## Ga2O3(100) (C2/m) with a TiPtGe(100) (F-43m) overlayer
r²SCAN+rVV10 results
work of separation: 0.838 J/m²
shortest distance across: 2.30 Å
interface dipole: 0.207 eV

## GeSb2Te4(0001) (R-3m) with a Tl2BeF4(100) (Pnma) overlayer
r²SCAN+rVV10 results
work of separation: 0.184 J/m²
shortest distance across: 3.24 Å
interface dipole: 0.337 eV

## LaMg(110) (Pm-3m) with an In(101) (I4/mmm) overlayer, fit 4
r²SCAN+rVV10 results
work of separation: 1.81 J/m²
shortest distance across: 2.92 Å
contact potential: 0.621 eV

## MnO(100) (Fm-3m) with an Al(100) (Fm-3m) overlayer
r²SCAN+rVV10 results
remark: this method failed a lab check: work of separation
work of separation: 1.10 J/m²

## Ar(100) (Fm-3m) with an Y2BiO2(101) (I4/mmm) overlayer
r²SCAN+rVV10 results
remark: this method failed a lab check: work of separation
work of separation: 0.155 J/m²

## MgCN2(11-20) (R-3m) with a Zn2V2O7(110) (C2/m) overlayer
r²SCAN+rVV10 results
work of separation: 1.20 J/m²
shortest distance across: 1.96 Å
interface dipole: 0.758 eV

## Ni2Ge(001) (Pnma) with an YSi2(001) (I41/amd) overlayer, fit 2
r²SCAN+rVV10 results
work of separation: 3.98 J/m²
shortest distance across: 2.25 Å
contact potential: -0.167 eV

## TlBiTe2(0001) (R-3m) with a PaAs2(101) (P4/nmm) overlayer
r²SCAN+rVV10 results
remark: this method failed a lab check: work of separation
work of separation: 0.556 J/m²

## I4/mmm Bi2O2Se(103) on P-4m2 AlGaAs2(100) [zincblende (110)]
r²SCAN+rVV10 results
work of separation: 1.22 J/m²
shortest distance across: 1.73 Å
interface dipole: -0.639 eV

## I41md TaAs(101) on Pa-3 PdAs2(110)
r²SCAN+rVV10 results
work of separation: 2.61 J/m²
shortest distance across: 2.40 Å
contact potential: -0.144 eV

## F-43m GaP(110) on R-3 CaPdF6(01-12)
r²SCAN+rVV10 results
work of separation: 1.03 J/m²
shortest distance across: 1.63 Å
interface dipole: -0.730 eV

## Ti6O(0001) (P-31c) with a Li(111) (Im-3m) overlayer
r²SCAN+rVV10 results
work of separation: 2.13 J/m²
shortest distance across: 1.92 Å
contact potential: -1.24 eV

## Ru(0001) (P63/mmc) with a V5Si3(101) (I4/mcm) overlayer, fit 2
r²SCAN+rVV10 results
work of separation: 5.36 J/m²
shortest distance across: 2.38 Å
contact potential: -0.750 eV

## P-3m1 SnS2(0001) on P-4m2 InGaSb2(112) [zincblende (110)]
r²SCAN+rVV10 results
work of separation: 0.197 J/m²
shortest distance across: 3.40 Å
interface dipole: 0.460 eV

## Ca2AsI(0001) (R-3m) with a BaF2(111) (Fm-3m) overlayer
r²SCAN+rVV10 results
work of separation: 0.188 J/m²
shortest distance across: 3.45 Å
interface dipole: -0.162 eV

## BaTiO3(010) (Amm2) with a SrGd2O4(001) (Pnma) overlayer
r²SCAN+rVV10 results
work of separation: 1.43 J/m²
shortest distance across: 1.95 Å
interface dipole: 0.150 eV

## CaO(100) (Fm-3m) with a GaF3(10-14) (R-3c) overlayer
r²SCAN+rVV10 results
work of separation: 0.760 J/m²
shortest distance across: 1.84 Å
interface dipole: 2.86 eV

## La2Zr2O7(110) (Fd-3m) with a La2Hf2O7(110) (Fd-3m) overlayer
r²SCAN+rVV10 results
work of separation: 2.84 J/m²
shortest distance across: 2.08 Å
interface dipole: 0.146 eV

## TiO2(101) (P42/mnm) with a Gd3GaO6(110) (Cmc21) overlayer
r²SCAN+rVV10 results
work of separation: 1.02 J/m²
shortest distance across: 1.94 Å
interface dipole: -1.43 eV

## Pm-3m ScAl3(100) on Pm-3m Ca3PN(100), fit 2
r²SCAN+rVV10 results
remark: this method failed a lab check: work of separation
work of separation: 1.68 J/m²

## P-3m1 Ba5Nb4O15(0001) on Pn-3m Cu2O(111)
r²SCAN+rVV10 results
work of separation: 1.06 J/m²
shortest distance across: 1.88 Å
interface dipole: -2.29 eV

## Al(100) (Fm-3m) with a Ta2C(01-11) (P-3m1) overlayer, fit 4
r²SCAN+rVV10 results
work of separation: 3.08 J/m²
shortest distance across: 2.07 Å
contact potential: 0.200 eV

## Pnma NiSi(001) on Fm-3m Co2FeAl(110)
r²SCAN+rVV10 results
work of separation: 3.40 J/m²
shortest distance across: 2.18 Å
contact potential: -0.319 eV

## SrBr2(110) (P4/n) with a KLaS2(0001) (R-3m) overlayer
r²SCAN+rVV10 results
work of separation: 0.607 J/m²
shortest distance across: 2.90 Å
interface dipole: -2.81 eV